DFT results

r2SCAN+SOC gives YRu2P2 [I4/mmm] (+2% uniaxial strain along [001], other dimensions held) a DOS near E_F (about ±0.2 eV) of 0.345 states/eV per atom, an energy relative to the unstrained structure of 4.087 meV atom⁻¹ and a σ_uniaxial (tensile > 0) of 4.023 GPa.
DFT-PBEsol predicts that PbZn2PBi [P4mm] (remark: doubtful) has a DOS near E_F (about ±0.2 eV) of 0.422 states/eV per atom.
DFT-PBE gives Ti2P4Se [P-6m2] a DOS near E_F (about ±0.2 eV) of 0.595 states/eV per atom.
DFT-PBEsol predicts that ordered PdGe0.25Si0.75 [R3] has a DOS near E_F (about ±0.2 eV) of 0.307 states/eV per atom.
LDA+SOC predicts that TiRu [Pm-3m] (using the HfRu cell parameters) has a DOS near E_F (about ±0.2 eV) of 0.283 states/eV per atom and a mean Fermi speed of 5.913 10⁵ m/s.
DFT-PBE predicts that a sheet of VNbO4 has a DOS near E_F (about ±0.2 eV) of 0.570 states/eV per atom.
DFT-PBE gives ZrRuSi [P-62m] (at 12 GPa) (remark: doubtful) a DOS near E_F (about ±0.2 eV) of 0.424 states/eV per atom.
WC predicts that a 2D form of MoReS4 (biaxially strained in plane by +2%) has a DOS near E_F (about ±0.2 eV) of 0.580 states/eV per atom.
DFT-PBE predicts that WSe3 [P4/nmm] (remark: doubtful) has a DOS near E_F (about ±0.2 eV) of 0.307 states/eV per atom.
DFT (r2SCAN) predicts that InSbSe3 [R3m] (under an applied pressure of 8 GPa) has a DOS near E_F (about ±0.2 eV) of 0.337 states/eV per atom.
r2SCAN+rVV10 gives CSi3 [P3m1] ((0001) biaxial strain, ε_∥ = +1%, ε_⊥ = 0) a DOS near E_F (about ±0.2 eV) of 0.140 states/eV per atom.
DFT-PBEsol predicts that GdLaPd4 [F-43m] (remark: doubtful) has a DOS near E_F (about ±0.2 eV) of 0.459 states/eV per atom and a spin polarization near the Fermi level of -28.66 %.